DFT results

Q: What does PBEsol+D3 give for Sn3TeSe8 (R-3m)?
A: The theoretical band gap is 0.00 eV.